Task: estimate the DFT-r2SCAN result for an O atom (bonded to 3 Ga; 3.37 Å from the defect) at an O vacancy (charge +2; the missing O was bonded to 3 Ga; nearest metals Ga at 1.8 Å, Ga at 2.0 Å, Ga at 2.4 Å, Ga at 3.2 Å and Ga at 3.2 Å) in amorphous gallium zinc oxide with an atomic Ga:Zn ratio of 5:1 (remark: such values missed their lab check; a learned potential made the glass).
Answer: ¹⁷O quadrupole coupling C_Q (eQV_zz/h) 6.27 MHz and electric field gradient asymmetry parameter 0.27

Task: estimate the rev-vdW-DF2 result for the band of the O-H stretch of hydrogen-bonded OH bonded to three Ti (the higher in wavenumber of 2 such; one mode per cell) at the reacting site after the step O-H* + MoO2Cl2 → O-MoO2Cl* + HCl on TiN(111) with 1 ML O in the next-layer N positions and H on one third of the O (0.9 nm² cell) (remark: an idealized termination; the product may have lower forms).
Answer: average interatomic distance in the bonds that stretch 0.989 Å

Task: estimate the PBEsol on rescaled r2SCAN geometries result for the substitutional-interstitial Ni-B pair (Ni on the Cu site) in cubic Cu (#225) (108-site supercell) (remark: not checked against measurements; the lone B has another site of nearly the same energy; only an order of magnitude, with no vibrational entropy).
Answer: equilibrium log₁₀[c_pair/(c1 c2)] in dilute solution at 100 °C (c1 and c2 for unpaired atoms, all concentrations per host atom) 6.8 and equilibrium log₁₀[c_pair/(c1 c2)] in dilute solution at 400 °C (c1 and c2 for unpaired atoms, all concentrations per host atom) 4.1

Task: estimate the DFT-r2SCAN result for a free-standing 0.65 nm thick (0001) film of Os (P63/mmc) (3 atomic layers, with 7.7 H atoms/nm² adsorbed in an ordered layer on the top face, 300 K, current along [1-100]) (remark: not checked against measurements).
Answer: ballistic-limit G/W 11.0 G₀/nm, G_ballistic/A 1.31 ×10¹⁵ S/m², (G_bal/A)/(G_bal/A)_bulk 1.17, conductivity ratio σ/σ_bulk assuming equal, constant relaxation times 0.925 and ballistic conductance normalised by that of the bare film for the same transport direction 0.906

Task: estimate the DFT-r2SCAN result for a V_N–2H complex near the Al2O3/GaN(0001) interface (0.9 Å into the GaN from interface 2, the N face, (000-1), of GaN against Al2O3) (remark: one site in one model; includes a wider rearrangement of the stack; the defect moves or rebonds away from this site; an unsure charge correction; the passivant doesn't stay bonded at the defect; not checked against measurements).
Answer: binding energy (positive if bound) relative to 2 separate atoms of interstitial H 5.1 Å into the GaN (Fermi level at the VBM of GaN) 0.84 eV

Task: estimate the optB86b-vdW on r2SCAN geometries result for Rh migration by the vacancy mechanism in ZrN (Fm-3m) (on Zr's site, paired with a vacancy of Zr) (remark: not checked against measurements; activation energies built on it missed their lab check).
Answer: activation energy for migration in three dimensions 2.57 eV and highest saddle-point energy for solute jumps, relative to the most stable solute–vacancy pair 2.57 eV

Task: estimate the HSE06 on r2SCAN geometries result for a Zn atom (bonded to 4 O; 2.79 Å from the defect) at an O vacancy (charge 0; the missing O was bonded to 3 In and 1 Zn; nearest metals In at 1.9 Å, Zn at 2.3 Å, In at 2.4 Å, In at 2.5 Å and Zn at 2.8 Å) in amorphous phase of In-Ga-Zn-O with 2:1:3 cation stoichiometry (remark: such values missed their lab check; a learned potential made the glass; it may ionize in a larger cell).
Answer: C_Q (e²qQ/h) of ⁶⁷Zn 21.5 MHz

Q: What does HSE06 ΔSCF give for a Si atom (bonded to 4 O at 1.60 to 1.64 Å; 2.8 Å from the defect's centre; 3.6 Å into the amorphous SiO2 from the interface) at an O vacancy (charge 0; 2.9 Å into the amorphous SiO2 from the interface) in a stack of a-SiO2-coated a-InGaZnO4 (model structure 2) (remark: atoms' shifts narrowly missed their lab check; one small model of the interface; includes a wider rearrangement of the stack; atoms move off their sites; the carrier is trapped on other atoms nearby; the frozen core made Si's shifts 12% too large in test molecules)?
A: The Si 2p core-electron binding energy shift (ΔCEBE), zeroed at the interior average of the amorphous SiO2 film without the defect is 0.28 eV.

Task: estimate the DD-RSH-CAM result for W on Al's site in MgAl2O4 spinel (Fd-3m).
Answer: zero-phonon line (ZPL) for electron capture at q = +2 5.15 eV, structural relaxation energy after a defect of charge +2 captures an electron 1.34 eV, mean energy of the phonons coupled to electron capture by a center of charge +2 91 meV, lower bound on the Huang–Rhys factor S for electron capture in charge state +2 14.7, classical barrier for electron capture by multiphonon emission at a center of charge +2 2.70 eV and emission peak energy for radiative electron capture in charge state +2 3.81 eV

Task: estimate the DFT-r2SCAN result for a Ga atom (neighbours O at 1.80, 1.87, 1.87 and 1.88 Å; nearest metal Ga at 3.15 Å; 2.41 Å from the defect) at interstitial H (charge +1; as a hydroxyl; nearest metals Zn at 2.3 Å, Zn at 2.4 Å, Ga at 2.4 Å, Ga at 2.5 Å and In at 3.0 Å) in amorphous In-Ga-Zn oxide (In:Ga:Zn = 2:3:1) (remark: such values missed their lab check; a learned potential made the glass; the sign means little, as η is near 1).
Answer: ⁷¹Ga C_Q -19.9 MHz and electric field gradient asymmetry parameter 0.96

Q: What does RPBE//rev-vdW-DF2 give for the reaction SiH2I2* → SiH2I* + I* on Si-terminated tetragonal WSi2(112) precovered with 4.8 CH3 per nm² (1.24 nm² cell) (remark: the barrier may be too high, as the path starts above the reactants' lowest state; the surface itself rearranges; the layer rearranges into a higher form than its reference, and a lower one may exist; it binds differently on the clean surface)?
A: The ΔΔE_TS (covered − clean, each vs. gas phase) is 1.91 eV.

Task: estimate the PBEsol on HSE06 geometries result for the nitrogen–phosphorus complex (N_O–P_Si) in zircon-type HfO4Si (charge -1, spin 1/2, about C1 symmetry, nucleus: O with 1 Si at 1.61 Å and 2 Hf at 2.17 to 2.18 Å, 2.17 Å from the atom with the most spin) (remark: this charge is never the stable one; not a gapped ground state in this method; the sign means little, as η is near 1).
Answer: ¹⁷O nuclear quadrupole coupling e²Qq/h 2.48 MHz